Computed values

| crystal | system | method | remark | relative Gibbs energy of the post-reaction complex (25 °C, separated reactants as zero) [kJ/mol] |
|---|---|---|---|---|
| the aqueous cleavage of the Ga-As bond of Ga(OH)2(H2O)-AsH2 (a cluster model of GaAs) by H2SO4 | 3 further explicit waters, etchant at 1 mol/L, its parts already together, a path on which the metal first binds the new group | PBE0-D3(BJ)/SMD//B3LYP-D4 | this method missed its lab check; includes the metal's uptake of water; the metal may hold too few waters | -29.6 |
| Si-Si bond cleavage in Si(OH)3-SiH3 (a cluster model of silicon) by HF in aqueous solution | 4 further explicit waters, etchant at 1 mol/L, associative path | DLPNO-CCSD(T)/CBS//B3LYP-D4 plus ωB97M-V/SMD solvation | this method missed its lab check | -116.5 |
| Ga–O bond cleavage in the gallium silicate cluster model Ga(OH)2(H2O)–OSi(OH)3 by HF with H3O⁺ in aqueous solution | 3 further explicit waters, etchant at 1 mol/L, its parts already together, a path on which the metal first binds the new group | LC-ωPBE-D3(BJ)/SMD//B3LYP-D4 | this method missed its lab check; includes the metal's uptake of water; the metal may hold too few waters; forms with a further bridge, which can be much lower, were left out | -28.6 |
| aqueous-phase Si–Ge bond scission by HF2⁻ in the Si(OSiH3)3-GeH3 model cluster for SiGe under native oxide | 3 further explicit waters, etchant at 1 mol/L, associative path | ωB97M-V/SMD//B3LYP-D4 | this method missed its lab check | -100.0 |
| Si-O bond breaking by H2O, with assistance from H2SO4, in the water-solvated Si(OH)F2-OSiH3 cluster model of SiO2 | 3 further explicit waters, etchant at 1 mol/L, its parts already together, associative path | r²SCAN-D4/SMD//B3LYP-D4 | this method missed its lab check | 29.2 |
| the aqueous cleavage of the Si-N bond of SiF3-NH2 (a cluster model of silicon nitride) by H3PO4 | 3 further explicit waters, etchant at 1 mol/L, associative path | LC-ωPBE-D3(BJ)/SMD//B3LYP-D4 | this method missed its lab check | -75.5 |
| Si-Si bond cleavage in Si(OH)3-SiH3 (a cluster model of silicon) by OH⁻ in aqueous solution | 2 further explicit waters, etchant at 1 mol/L, associative path | ωB97M-V/C-PCM//B3LYP-D4 | this method missed its lab check | -128.1 |
| the aqueous cleavage of the Ge-Ge bond of Ge(OH)3-GeH3 (a cluster model of germanium) by HF2⁻ | 3 further explicit waters, etchant at 1 mol/L, associative path | LC-ωPBE-D3(BJ)/SMD//B3LYP-D4 | this method missed its lab check | -2.6 |
| the aqueous cleavage of the Si-N bond of Si(NH2)3-NHBH2 (a cluster model of SiBN) by HF2⁻ | 3 further explicit waters, etchant at 1 mol/L, associative path | ωB97M-V/SMD//B3LYP-D4 | this method missed its lab check | -52.5 |
| OH⁻-induced splitting of SiH2(OH)-SnH3 (SiGeSn model cluster) at its Si–Sn bond under aqueous conditions | 3 further explicit waters, etchant at 1 mol/L, associative path | LC-ωPBE-D3(BJ)/SMD//B3LYP-D4 | this method missed its lab check | -77.8 |
| Si-O bond breaking by H2O, with assistance from H2SO4, in the water-solvated Si(OSiH3)F2-OSiH3 cluster model of SiO2 | 3 further explicit waters, etchant at 1 mol/L, its parts already together, associative path | ωB97M-V/C-PCM//B3LYP-D4 | this method missed its lab check | 48.3 |
| cleavage of the Y-O bond in Y(OH)2(H2O)-OSi(OH)3 (a model cluster for Y silicate) by aqueous HF | 3 further explicit waters, etchant at 1 mol/L, a path on which the metal first binds the new group | PBE0-D3(BJ)/SMD//B3LYP-D4 | this method missed its lab check; includes the metal's uptake of water; the metal may hold too few waters; forms with a further bridge, which can be much lower, were left out | -74.9 |
| the aqueous oxidation of the Si-H bond of Si(SiH3)(NH2)(OH)-H (a cluster model of silicon with nitrogen) by H2O2 | 3 further explicit waters, etchant at 1 mol/L, multistep oxidation | PBE0-D3(BJ)/SMD//B3LYP-D4 | this method missed its lab check | -430.3 |
| Si–Si bond cleavage by water in the presence of aqueous F⁻ in the Si model cluster Si(OH)3-SiH3 | 3 further explicit waters, etchant at 1 mol/L, associative path | r²SCAN-D4/SMD//B3LYP-D4 | this method missed its lab check | -106.5 |
| scission of the Si-N bond of Si(NH2)2F-NHSiH3 (a Si3N4 model cluster) by HF2⁻ in aqueous solution | 4 further explicit waters, etchant at 1 mol/L, associative path | ωB97M-V/SMD//B3LYP-D4 | this method missed its lab check | -56.1 |
| F⁻-induced scission of the Ge-H bond of Ge(GeH3)2F-H (a Ge model cluster) in water | 3 further explicit waters, etchant at 1 mol/L, associative path | ωB97M-V/SMD//B3LYP-D4 | this method missed its lab check; a structure keeps a stray imaginary mode | 7.7 |